Simulation summary

α-cristobalite SiO₂(101) with 4.9 Q³ silanols/nm², C atom (in C12H14Hf; bonded to 3 C and Hf; one of 2 alike) of the adsorbed product of the step O-Hf(MeCp)2(OMe)* + H → O-Hf(MeCp)2* + MeOH (earlier: Hf(MeCp)2Me(OMe) binds at O-H and loses Me as CH4), surface coverage 0.61 nm⁻² by PBEsol ΔSCF on r²SCAN+rVV10 geometries (remark: its lab check passed, but had no case like this; the product may have lower forms) => carbon 1s ionisation energy referred to the adsorbate-free surface's vacuum level after calibration against a single measured line 290.11 eV
CH₃ adsorbed on Ru(0001) with a precoverage of 13.8 CH nm⁻², 1.02 nm² of surface per periodic cell by optB88-vdW//rev-vdW-DF2 (remark: the same calculation in rev-vdW-DF2 missed its lab check on clean surfaces) => adsorption energy, with more negative values meaning stronger binding -0.80 eV, change in adsorption energy relative to the clean surface (positive = weaker binding) 1.54 eV